DD-RSH-CAM gives Sr on As's site in alpha-As2Te3 (C2/m) (on the 4i site with 6 Te neighbours at a mean 2.87 Å) (remark: this charge state isn't settled) a nearest-neighbor Sr-Te distance (charge state +1) of 3.24 angstrom, a magnitude of the Sr displacement from its lattice site for defect charge +1 of 0.77 angstrom, a nearest-neighbor Sr-Te distance (charge state -1) of 3.15 angstrom and a magnitude of the Sr displacement from its lattice site for defect charge -1 of 0.18 angstrom.